Calculated properties

[PBE] ordered PbS0.6Te0.4 (#166), +0.8% biaxial strain in the (0001) plane (remark: doubtful): hole mass (harmonic mean over directions) = 0.141 m_e
[PBE] ordered W0.25Mo0.75STe (#156) (remark: doubtful: it includes the strain energy of another functional's geometry): energy of formation = -0.46 eV/atom
[PBE+D3(BJ)] ordered AlSe0.5S0.5 (#187), +2.4% biaxial strain in the (0001) plane: volume = 23.7 Å³/atom
[HSE06] Ba2O6RuSn (#225): largest spin moment on one atom = 1.139 μB
[optB88-vdW] Ta2Pt2SSe7 (Pm) (remark: doubtful: it includes the strain energy of another functional's geometry): energy of formation = -0.56 eV/atom
[PET-OMat-S (machine-learned potential)] As4Mg4RbSc (#10): energy of formation = -0.66 eV/atom
[PBE] I3PbTl (#221), at 2 GPa: lattice constant a = 6.126 Å, density = 5.724 g/cm³, mean distance to the nearest neighbour = 3.317 Å, shortest distance from I to its first shell of neighbours = 3.063 Å, longest distance from I to its first shell of neighbours = 3.063 Å, change in volume = -9.686 %; vs measured: I3PbTl (perovskite-like) at ambient pressure: density = 6.6 g/cm³
[PET-MAD-S 1.6+D3(BJ) (machine-learned potential)] ordered MoSe1.25Te0.75 (#156): elastic constant C44 = 12.15 GPa, Poisson's ratio (Hill average) = 0.210
[SevenNet-l3i5 (machine-learned potential)] Ag2BaTe4Zr (#35), +2% uniaxial strain along [100]: lowest optical phonon at the zone centre (negative if imaginary) = 25.30 cm⁻¹
[PBEsol] InAlN2 (Cm), -0.8% biaxial strain in the (001) plane: theoretical band gap = 1.12 eV; vs measured: Al0.5In0.5N (alloy, wurtzite, P63mc): optical gap = 2.56 eV (film, sputtered on sapphire, degenerate n-type 10^20-10^21 cm-3, Burstein-Moss shifted)
[PBEsol] CsAg2I3 (Cmcm): theoretical smallest direct gap = 2.221 eV
[PBEsol] Co2HfMoSi2 (#26): density of states within about 0.4 eV of the Fermi level = 0.588 states/eV per atom